First-principles data

According to r2SCAN+D3(BJ), MoSSe (P-6m2, hexagonal) (P-6m2 ordered phase, 30% dissimilar pairs) has a relative energy taking the P-6m2 atomic ordering with 35% unlike-species pairs as zero of 1.579 meV/atom.
According to PET-OMAD-S (machine-learned potential), NbSeTe (P63mc, hexagonal) (remark: doubtful: it includes the strain energy of another functional's geometry) has a relative energy taking the P-6m2 atomic ordering with 35% unlike-species pairs as zero of -2.856 meV/atom.